First-principles data

[r2SCAN+D3(BJ)-ATM] AlB2N3, O_N defect in a sheet, 8.33% O doping: ionization energy = 2.24 eV
[PBEsol] Cs2KI3 in P-3m1, trigonal, (11-20) face, 7.9 Å slab: ionization energy = 5.07 eV
[rVV10] W2S3Te in Cm, sheet, 1 layer (remark: doubtful): ionization energy = 5.93 eV
[WC] CaPb2Br6, Pb_Br^{×} defect (next to 3 Pb) in a sheet, 27-atom host supercell (remark: doubtful): ionization energy = 5.14 eV
[MS0] RbNbAsO5Cl in P4/nmm, (100) surface, 13.4 Å film: ionization energy = 7.58 eV
[r2SCAN+D3(BJ)] AlAsSiS in P3m1, trigonal, isolated sheet, 2 monolayers (remark: doubtful): ionization energy = 6.00 eV
[HISS] NaLiZnSe2 in C2/m, monoclinic, (110) face, 7.6 Å slab: ionization energy = 6.20 eV
[rMS-RPBEl] Rh2WO6 in P42/mnm, (001) surface, 18.0 Å film: ionization energy = 3.93 eV
[r2SCAN+D3(BJ)-ATM+SOC] Cd3SSe2 in Cc, (010) surface, 19.1 Å film: ionization energy = 5.96 eV
[r2SCAN] Na2UO3 in C2/m, monoclinic, (010) face, 10.2 Å slab: ionization energy = 2.16 eV
[PBEsol] Pd2GeO6, v_O^{×} defect (next to 1 Ge and 2 Pd) in a sheet, 27-atom host supercell (remark: doubtful): ionization energy = 7.36 eV
[r2SCAN] CsLiTlBi in R3m, rhombohedral, (11-20) face, 9.8 Å slab: ionization energy = 3.17 eV
[r2SCAN] BaYb2NiO5, (100) thin film, thickness of about 7 Å, with substitution of the outermost Ni by Co (remark: 4f levels left out): ionization energy = 2.22 eV
[r2SCAN] BaSrMgAs2 in Cmc21, orthorhombic, (110) face, 13.1 Å slab: ionization energy = 2.86 eV
[HSE06] Ca2PtO4 in Pbam, orthorhombic, (100) face, 11.4 Å slab: ionization energy = 5.19 eV
[HSE06] IrAsTe in P213, cubic, (001) face, 9.2 Å slab: ionization energy = 5.15 eV
[PBEsol] CdSiN2 in I-42d, (110) surface, 10.1 Å film: ionization energy = 5.69 eV
[r2SCAN] BaInAlTe4 in P4/nbm, tetragonal, (100) face, 12.8 Å slab: ionization energy = 5.69 eV
[r2SCAN+rVV10] CsLiI2 in P4/nmm, tetragonal, (100) face, 11.0 Å slab: ionization energy = 6.07 eV
[HSE06] K2HgTe2 in C2/m, monoclinic, (010) face, 7.0 Å slab: ionization energy = 5.29 eV
[optB88-vdW] BiSbSTe2 in Cm, sheet, 1 layer (remark: doubtful): ionization energy = 5.28 eV
[LDA] strontium hexafluorotitanate (SrTiF6) in R-3m, rhombohedral, (11-20) face, 7.2 Å slab: ionization energy = 9.57 eV
[HSEsol] CaAl2O4 in P21/m, (010) surface, 7.5 Å film: ionization energy = 6.42 eV
[r2SCAN+rVV10] K2NaCrF6 in Fm-3m, (110) surface, 11.7 Å film: ionization energy = 5.27 eV